Computed values

1. Zr2S2SeTe in Pm, on the lattice of Mo2S2SeTe: PBE+D3(BJ) electronic DOS in a window of about ±0.4 eV centered on the Fermi energy 0.624 states/eV per atom
2. LuFe6Ge3Si3 in P-6m2, no. 187, +2.4% axial strain in the [0001] direction: GGA-PBE electronic DOS in a window of about ±0.4 eV centered on the Fermi energy 0.772 states/eV per atom, spin polarization around the Fermi energy -40.31 %, maximum local spin moment 1.401 μB
3. Pb8SnSiGe2 in I4/mmm, no. 139: r²SCAN electronic DOS in a window of about ±0.4 eV centered on the Fermi energy 0.389 states/eV per atom
4. Ge4Si5C3 in P3m1, no. 156: PBE+D3(BJ) (remark: doubtful) electronic DOS in a window of about ±0.4 eV centered on the Fermi energy 0.152 states/eV per atom
5. Sc3B5Sb8 in P3m1, no. 156: r2SCAN+rVV10 electronic DOS in a window of about ±0.4 eV centered on the Fermi energy 0.513 states/eV per atom
6. Au7Ag3Sn2Bi3 in P3m1, no. 156, under 4.5 GPa pressure: GGA-PBE electronic DOS in a window of about ±0.4 eV centered on the Fermi energy 0.344 states/eV per atom
7. NbMo3Se8 in Pmm2, +3% uniaxial strain along [001], other dimensions held: PW91 electronic DOS in a window of about ±0.4 eV centered on the Fermi energy 0.267 states/eV per atom
8. HfTaC2 in C2/m, C2/m order: GGA-PBE electronic DOS in a window of about ±0.4 eV centered on the Fermi energy 0.264 states/eV per atom, energy relative to the ordered Cm structure 3.372 meV per atom